First-principles data

[r2SCAN with HSE06 band edges] wurtzite BeO, N replacing O (remark: such peaks were too low in GaN; this method missed its lab check on levels): vertical emission energy for radiative electron capture by the 0 state = 5.26 eV
[r2SCAN with HSE06 band edges] Ta₃N₅ in Cmcm, No. 63, Ni replacing Ta, Wyckoff position 8f, coordinated by 6 N at 2.09 Å on average (remark: such peaks were too low in GaN; this method missed its lab check on levels): vertical emission energy for radiative electron capture by the -1 state = 0.57 eV
[r2SCAN with HSE06 band edges] TiZrPb₂O₆ in R3m, No. 160, Mo replacing Ti (remark: such peaks were too low in GaN): Eem (radiative h⁺ capture, initial charge +1) = 1.45 eV
[r2SCAN with HSE06 band edges] HfZrO4 in P-1, W on Zr's site, an ordered alloy (remark: such peaks were too low in GaN): Eem (radiative h⁺ capture, initial charge +1) = 1.99 eV
[r2SCAN with HSE06 band edges] trigonal YOF, N replacing F (remark: such peaks were too low in GaN): vertical emission energy for radiative electron capture by the -1 state = 2.16 eV
[r2SCAN with HSE06 band edges] zircon-type HfSiO₄, Ge replacing Hf (remark: such peaks were too low in GaN): Eem (radiative h⁺ capture, initial charge -2) = 2.77 eV
[r2SCAN+rVV10 with HSE06 band edges] wurtzite CdSe, Fe replacing Cd (remark: such peaks were too low in GaN; this method missed its lab check on levels): Eem (radiative h⁺ capture, initial charge 0) = 0.63 eV
[r2SCAN with HSE06 band edges] diamond cubic Si in Fd-3m, interstitial C (remark: a lower state may be missing; such peaks were too low in GaN): vertical emission energy for radiative electron capture by the +1 state = 0.56 eV
[r2SCAN with HSE06 band edges] alpha-Al2O3 in R-3c, Ag on Al's site (remark: such peaks were too low in GaN): vertical emission energy for radiative electron capture by the -1 state = 2.69 eV
[r2SCAN with HSE06 band edges] Al₇BN₈ in Cm, No. 8, vanadium replacing Al, ordered alloy, Wyckoff position 4b, coordinated by 4 N at an average distance of 1.90 Å (remark: such peaks were too low in GaN; this method missed its lab check on levels): Eem (radiative h⁺ capture, initial charge 0) = 1.79 eV
[r2SCAN with HSE06 band edges + a polaron self-interaction correction] ferroelectric orthorhombic HfO₂, In replacing Hf (remark: a charge may not be stable; such peaks were too low in GaN; this method missed its lab check on levels): vertical emission energy for radiative electron capture by the 0 state = 4.16 eV
[r2SCAN with HSE06 band edges] B-Ta₂O₅, Al replacing Ta (remark: such peaks were too low in GaN): vertical emission energy for radiative electron capture by the -1 state = 1.68 eV
[r2SCAN with HSE06 band edges] bixbyite In2O3 in Ia-3, interstitial Ru (remark: a lower state may be missing; an unsure finite-size correction; such peaks were too low in GaN): Eem (radiative h⁺ capture, initial charge +2) = 0.88 eV
[r2SCAN with HSE06 band edges] wurtzite ZnO in P63mc, Co on Zn's site (remark: such peaks were too low in GaN; this method missed its lab check on levels): Eem (radiative h⁺ capture, initial charge 0) = 0.85 eV
[r2SCAN with HSE06 band edges] β-Si₃N₄, B replacing N, Wyckoff 2c, CN = 3 (Si), d_avg = 1.73 Å (remark: such peaks were too low in GaN): Eem (radiative h⁺ capture, initial charge -1) = 2.63 eV
[r2SCAN with HSE06 band edges] BN in F-43m, interstitial As (remark: a lower state may be missing; not converged with the cell's size; the guest may have taken a host atom's site; such peaks were too low in GaN): Eem (radiative h⁺ capture, initial charge 0) = 1.15 eV